Simulation summary

ordered Mg₀.₅Hg₀.₅S in Cm by DFT-PBEsol => hole mass (harmonic mean over directions) 1.145 m_e, shear modulus (Hill average) 21.64 GPa, Young's modulus (Hill average) 57.54 GPa, Poisson's ratio (Hill average) 0.330, longitudinal speed of sound in a polycrystal 3.922 km/s
CaIn₂O₄ in Fd3̄m by DFT-PBEsol (remark: doubtful) => hole mass (harmonic mean over directions) 1.792 m_e
CsAsTe₂ in R3m by TPSS => hole mass (harmonic mean over directions) 0.819 m_e
ordered ScOI₀.₅Br₀.₅ in C2/m by rVV10 (remark: doubtful) => hole mass (harmonic mean over directions) 0.815 m_e
Ba₆ZrTe₃Se₅ in Fmm2 by DFT (LDA) => hole mass (harmonic mean over directions) 0.530 m_e
CdSbO₂Cl in P2₁/m by DFT-PBEsol => hole mass (harmonic mean over directions) 1.117 m_e, shear modulus (Hill average) 19.32 GPa, Young's modulus (Hill average) 52.02 GPa, Poisson's ratio (Hill average) 0.346, longitudinal speed of sound in a polycrystal 3.815 km/s
ordered Sc₀.₅In₀.₅N in Pmn2₁ by DFT (r2SCAN) (remark: doubtful) => hole mass (harmonic mean over directions) 1.085 m_e
ordered MgSe₀.₅Te₀.₅ in R3̄m by DFT (LDA) => hole mass (harmonic mean over directions) 0.289 m_e
CsBeP in P6̄m2 by DFT-PBEsol (remark: doubtful) => hole mass (harmonic mean over directions) 0.456 m_e
LaSbO₃ in R3m by MS2 => hole mass (harmonic mean over directions) 2.563 m_e
ordered CdSn₀.₅Si₀.₅P₂ in I4̄ by DFT-PBEsol => hole mass (harmonic mean over directions) 0.293 m_e, shear modulus (Hill average) 34.27 GPa, Young's modulus (Hill average) 88.91 GPa, elastic constant C11 105.8 GPa, elastic constant C12 55.97 GPa
RaPbSO₆ in P312 by DFT (r2SCAN) (remark: doubtful) => hole mass (harmonic mean over directions) 5.295 m_e